First-principles data

DFT (PBEsol) gives As incorporated on the Ge sublattice (4-fold site) in Ge2IrTi2 in C2/m, #12 (1 out of 12) a DOS within ~0.4 eV of EF of 0.660 states/eV per atom.
HISS+SOC gives C8Hf3Ta3W2 in P2/m, #10 (remark: doubtful: it includes the strain energy of another functional's geometry) a ΔH_mix relative to Ta3WC4 (R-3m) and Hf3WC4 (R-3m) of -9.291 meV/atom.
DFT (LDA) predicts that SSc6Se7Y in Pmm2, #25 (distant dopant pair) has a DOS within ~0.4 eV of EF of 0.452 states/eV per atom.
TM gives rutile F2Mg(101) in P42/mnm, #136 (film thickness 12.8 Å) (remark: doubtful: it includes the strain energy of another functional's geometry) a surface energy of 1.0 J m-2.
OFR2 gives RbMgBi in P4/nmm an electron effective mass of 0.09 m₀.
DFT (r2SCAN) predicts that Al incorporated on the S sublattice in GaS in R-3m, #166 (1 out of 26) has a net spin magnetic moment per cell of 1 Bohr magnetons and a largest local spin magnetic moment μ_spin of 0.143 Bohr magnetons.
DFT (PBEsol) predicts that Fe substituting for Cu (site 1 of 2) in AgCu6In in P-6m2 (1 in 18) has a substitutional energy of 0.9 eV.
MACE-MPA-0 (machine-learned potential) gives TaTe8V3 in R-3m, #166 (remark: doubtful: it includes the strain energy of another functional's geometry) an enthalpy of formation of -0.3 eV atom⁻¹.